Computed values

Formula & Symmetry & Method & Result \\
\hline
ordered YSb$_{0.25}$As$_{0.5}$P$_{0.25}$ & P2/m, No. 10 & r2SCAN+rVV10 & occupied As 4s band centre relative to E$_F$ -10.46 eV; occupation n_4p per As atom 4.0; occupied As 4p band centre relative to E$_F$ -2.36 eV; occupation n_3p per P atom 4.0; occupied P 3p band centre relative to E$_F$ -2.30 eV \\
NiGaTe & R-3m & r2SCAN+rVV10 & occupied Te 5s band centre relative to E$_F$ -11.61 eV; occupation n_5p per Te atom 4.1; occupied Te 5p band centre relative to E$_F$ -3.52 eV \\
Y$_8$GeBi$_3$Te$_4$ & R$\bar{3}$m, No. 166 & r2SCAN+rVV10 & occupied Bi 6s band centre relative to E$_F$ -11.48 eV; occupation n_6p per Bi atom 3.9; occupied Bi 6p band centre relative to E$_F$ -2.89 eV; occupation n_5s per Te atom 1.6; occupied Te 5s band centre relative to E$_F$ -12.65 eV; occupation n_5p per Te atom 4.6 \\
IrTeSe4 & C2/m & r2SCAN+rVV10 & occupied Se 4p band centre relative to E$_F$ -3.66 eV \\